[r²SCAN+SOC] MnCo5Ge3 (P63/mcm): MAE per unit volume = 0.88 MJ/m³, MCA energy = 0.098 meV per magnetic atom, magnetocrystalline anisotropy field μ₀H_A = 3.9 T, hardness parameter κ = 1.85, theoretical limit of the magnetic energy product (BH)_max = 64 kJ/m³, μ₀M_spin = 0.57 T
[r²SCAN+rVV10] orthorhombic HfSe₅ (Cmcm, orthorhombic): K_0 = 31 GPa